Simulation summary

We ran DFT (r2SCAN) on Sn2BaTe2S [Pm] and found that its mass per unit volume is 5.46 g/cc, its energy relative to the most stable decomposition products is 35 meV/atom and its cohesive energy (E_coh) is 3.63 eV atom⁻¹. We ran DFT (r2SCAN) on SnFeRu2 [Fm-3m] and found that its mass per unit volume is 10.58 g/cc, its energy relative to the most stable decomposition products is -41 meV/atom, its cohesive energy (E_coh) is 5.23 eV atom⁻¹ and its DOS(EF) is 0.47 per eV per atom. When Ca2Rb2Si3O9 [Pc] is calculated with DFT (r2SCAN), the mass per unit volume is 3.08 g/cc, the energy relative to the most stable decomposition products is -11 meV/atom and the cohesive energy (E_coh) is 5.83 eV atom⁻¹. We ran DFT (r2SCAN) on CoAlV2O8 [Cm] and found that its mass per unit volume is 4.12 g/cc, its energy relative to the most stable decomposition products is 31 meV/atom and its cohesive energy (E_coh) is 5.76 eV atom⁻¹. When Na2PbCl6 [P312] is calculated with DFT (r2SCAN), the mass per unit volume is 3.15 g/cc, the energy relative to the most stable decomposition products is 24 meV/atom and the cohesive energy (E_coh) is 2.82 eV atom⁻¹. When PdSe2Br6 [P-1] is calculated with r2SCAN+rVV10, the mass per unit volume is 4.55 g/cc, the energy relative to the most stable decomposition products is 8 meV/atom and the cohesive energy (E_coh) is 2.31 eV atom⁻¹. When YOs3B2 [P6/mmm] is calculated with DFT (r2SCAN), the mass per unit volume is 14.16 g/cc, the energy relative to the most stable decomposition products is 81 meV/atom, the cohesive energy (E_coh) is 7.18 eV atom⁻¹ and the DOS(EF) is 0.47 per eV per atom. We ran DFT (r2SCAN) on EuPt3B [P4mm] and found that its mass per unit volume is 15.30 g/cc, its energy relative to the most stable decomposition products is -3 meV/atom, its cohesive energy (E_coh) is 5.91 eV atom⁻¹ and its DOS(EF) is 0.81 per eV per atom. When AlZr2B2 [P-6m2] is calculated with DFT (r2SCAN), the mass per unit volume is 5.28 g/cc, the energy relative to the most stable decomposition products is 81 meV/atom, the cohesive energy (E_coh) is 6.23 eV atom⁻¹ and the DOS(EF) is 0.30 per eV per atom. We ran DFT-PBEsol on GaGe3Si6 [I-4m2] and found that its mass per unit volume is 3.59 g/cc and its DOS(EF) is 0.12 per eV per atom. We ran rev-vdW-DF2 on ThGeSe [I4/mmm] and found that its mass per unit volume is 8.84 g/cc, its energy relative to the most stable decomposition products is -103 meV/atom and its DOS(EF) is 0.22 per eV per atom. When ThGeSe (P4/nmm) is measured, the density is 8.75 g/cm³ (experimental density). We ran r2SCAN+rVV10 on cubic perovskite SnCsF3 and found that its mass per unit volume is 4.93 g/cc, its energy relative to the most stable decomposition products is 140 meV/atom and its cohesive energy (E_coh) is 4.01 eV atom⁻¹. When ZnSrAsP [Imm2] is calculated with r2SCAN+rVV10, the mass per unit volume is 4.97 g/cc and the cohesive energy (E_coh) is 3.41 eV atom⁻¹. We ran DFT (r2SCAN) on CaNaSbTe3 [R3c] and found that its mass per unit volume is 4.77 g/cc and its cohesive energy (E_coh) is 3.04 eV atom⁻¹. When Li2BF5 [C2/m] is calculated with DFT (r2SCAN), the mass per unit volume is 2.27 g/cc, the energy relative to the most stable decomposition products is 12 meV/atom and the cohesive energy (E_coh) is 4.88 eV atom⁻¹. We ran DFT (r2SCAN) on TcTiC2 [P63/mmc] and found that its mass per unit volume is 7.13 g/cc, its cohesive energy (E_coh) is 6.92 eV atom⁻¹ and its DOS(EF) is 0.592 per eV per atom.